DFT results

According to HSE06 hybrid DFT, the Mn$_2$ZnO$_6$ (10-11) surface [P-31m] (11.9 Å film) has a magnetization M of 0.4 Bohr magnetons per atom.

At the HSE06 hybrid DFT level, NdP$_5$ [P2$_1$/m] shows a magnetization M of 0.5 Bohr magnetons per atom.